Computed values

Cd in solid solution in ZrC (Fm-3m) (rich limits from the elemental reference phases or the onset of spontaneous vacancy formation, neglecting secondary compound phases) was studied in RPBE on r²SCAN geometries (remark: the same calculation in r2SCAN missed its lab check; this route is in doubt), where its equilibrium activation energy of diffusion by Zr vacancies, from its most stable site (Zr-rich) equals 9.94 eV and its equilibrium activation energy of diffusion by Zr vacancies, from its most stable site (C-rich) equals 7.41 eV.
Within r2SCAN, Ir in solid solution in ZrN (Fm-3m) (rich limits from the elemental reference phases or the onset of spontaneous vacancy formation, neglecting secondary compound phases) (remark: this method missed its lab check) is found to have an equilibrium activation energy of diffusion by Zr vacancies, from its most stable site (Zr-rich) of 7.00 eV, an equilibrium activation energy of diffusion by N vacancies, from its most stable site (Zr-rich) of 3.35 eV, an equilibrium activation energy of diffusion by Zr vacancies, from its most stable site (N-rich) of 2.52 eV and an equilibrium activation energy of diffusion by N vacancies, from its most stable site (N-rich) of 7.73 eV.